First-principles data

Compound	Space group	Case	Method	Remark	Result
CuRhZrSi2	No. 119	neutral Zr-on-Cu antisite, periodic cell with 25 atoms	DFT (r2SCAN)	-	DOS near EF (about ±0.4 eV) 0.325 states/eV per atom
AuCa	No. 63	neutral Ca-site vacancy, periodic cell with 24 atoms	OFR2	-	DOS near EF (about ±0.4 eV) 0.481 states/eV per atom
SnIn2AgAu2	No. 115	neutral Sn-on-Ag antisite, periodic cell with 24 atoms	HISS	doubtful	DOS near EF (about ±0.4 eV) 0.272 states/eV per atom
TiHfCN	Pmm2	neutral Hf-on-Ti antisite (next to 4 C and 2 N), 32-atom cell	TM	-	DOS near EF (about ±0.4 eV) 0.272 states/eV per atom
Ga4Ca	No. 2	neutral Ga-site vacancy (site 1 of 2), periodic cell with 25 atoms	DFT-PBEsol	-	DOS near EF (about ±0.4 eV) 0.295 states/eV per atom
NbRuSr2O6	No. 225	Ni on the Ru site, site fraction 1/4	mBEEF	-	DOS near EF (about ±0.4 eV) 0.260 states/eV per atom; spin polarisation in the vicinity of the Fermi level -57.21 %; net spin magnetization integrated over the cell 3.341 μB; maximum site-projected spin moment 0.885 μB
L12 NbRu3	Pm-3m	-	WC	-	DOS near EF (about ±0.4 eV) 1.115 states/eV per atom
Ba3Ca	P4/mmm	neutral Ne interstitial, 32-atom cell	SG4	-	DOS near EF (about ±0.4 eV) 1.500 states/eV per atom
Mo3WC2	No. 3	neutral C-site vacancy (site 4 of 4), periodic cell with 24 atoms	HSEsol	-	DOS near EF (about ±0.4 eV) 0.438 states/eV per atom
Mo3Zr2Si4	No. 14	neutral Mo-on-Zr antisite, periodic cell with 36 atoms	r2SCAN+SOC	-	DOS near EF (about ±0.4 eV) 0.574 states/eV per atom
AlMoV6	No. 38	-	TM	-	DOS near EF (about ±0.4 eV) 1.123 states/eV per atom
SbTe5	No. 10	In on the Sb site, site fraction 1/4	DFT-PBEsol	-	DOS near EF (about ±0.4 eV) 0.463 states/eV per atom
Ta2Nb4CN5	P-6m2	Sb substituting for N (site 1 of 3), 1 in 20	DFT (r2SCAN)	-	DOS near EF (about ±0.4 eV) 0.286 states/eV per atom
Sn4AgSb5	No. 139	neutral Sb-site vacancy (next to 4 Ag and 2 Sn), periodic cell with 50 atoms	optB88-vdW	-	DOS near EF (about ±0.4 eV) 0.502 states/eV per atom
AuF2	No. 64	Cu on the Au site, site fraction 1/8	r2SCAN+D3(BJ)	doubtful	DOS near EF (about ±0.4 eV) 0.058 states/eV per atom; net spin magnetization integrated over the cell 0.000 μB; spin polarisation in the vicinity of the Fermi level -4.77 %
CoAu3Al6	P3m1	Cd substituting for Au (next to 7 Al), 1 in 12	BEEF-vdW	-	DOS near EF (about ±0.4 eV) 0.289 states/eV per atom
AuBi2As	R3m	-	HSE03	-	DOS near EF (about ±0.4 eV) 0.383 states/eV per atom
HfTi3C2N2	P4mm	Mn substituting for Ti (site 1 of 3), 1 in 12	r2SCAN+rVV10	-	DOS near EF (about ±0.4 eV) 0.278 states/eV per atom; spin polarisation in the vicinity of the Fermi level 8.39 %; net spin magnetization integrated over the cell 4.202 μB; maximum site-projected spin moment 3.955 μB
Sn2Ni8Sb	No. 71	-	DFT (LDA)	-	DOS near EF (about ±0.4 eV) 0.775 states/eV per atom
W3NbS6Se2	No. 44	-	r2SCAN+D3(BJ)-ATM+SOC	doubtful	DOS near EF (about ±0.4 eV) 0.254 states/eV per atom
Cu2Ti3Hf	No. 99	neutral Cu-site vacancy (13-fold site), periodic cell with 24 atoms	hybrid DFT (HSE06)	-	DOS near EF (about ±0.4 eV) 0.482 states/eV per atom
Co9MoTa2	No. 164	-	hybrid DFT (HSE06)	-	DOS near EF (about ±0.4 eV) 0.490 states/eV per atom
AgAuSb	No. 216	neutral C interstitial, periodic cell with 24 atoms	r2SCAN+SOC	-	DOS near EF (about ±0.4 eV) 0.349 states/eV per atom
ZrHfSbAs	No. 187	-	optB88-vdW	-	DOS near EF (about ±0.4 eV) 0.319 states/eV per atom
Sc10Ge4N3	No. 139	neutral Ge-site vacancy (12-fold site), periodic cell with 34 atoms	r2SCAN+D3(BJ)	-	DOS near EF (about ±0.4 eV) 0.657 states/eV per atom
CuRu2Ti3	No. 123	-	SOGGA	-	DOS near EF (about ±0.4 eV) 0.673 states/eV per atom
CaGeN	P4/nmm	neutral Ge vacancy, 24-atom cell	DFT (LDA)	-	DOS near EF (about ±0.4 eV) 0.204 states/eV per atom
PtSc6Te2	No. 157	neutral Pt-on-Te antisite, periodic cell with 27 atoms	HISS	-	DOS near EF (about ±0.4 eV) 0.768 states/eV per atom
gamma-MoC	-	Zr on the Mo site, site fraction 1/18	hybrid DFT (HSE06)	-	DOS near EF (about ±0.4 eV) 0.217 states/eV per atom
Cu2MgBa	No. 194	-	hybrid DFT (HSE06)	-	DOS near EF (about ±0.4 eV) 0.447 states/eV per atom
TiZr2Hf3N6	No. 164	-	r2SCAN+D3(BJ)	-	DOS near EF (about ±0.4 eV) 0.317 states/eV per atom
Zr3W3Al2C4	P-3m1	neutral C-on-Al antisite, 48-atom cell	hybrid DFT (HSE06)	-	DOS near EF (about ±0.4 eV) 0.309 states/eV per atom